DFT results

[HSE06 hybrid DFT] hexagonal gallium(III) nitride, complex formed by a Ga-site vacancy and B replacing Ga (VGa–BGa), charge 0, spin 3/2, about C1 symmetry, nucleus: Ga with 4 N at 1.93 to 1.99 Å, 1.99 Å from the atom with the most spin: quadrupole coupling eQVzz/h of ⁶⁹Ga = 16.3 MHz, field-gradient asymmetry η = 0.46, net spin on the atom (in its Voronoi cell) = -0.007 electrons, net s spin on the atom (in its PAW sphere) = -0.006 electrons, net p spin on the atom (in its PAW sphere) = -0.011 electrons, net d spin on the atom (in its PAW sphere) = 0.007 electrons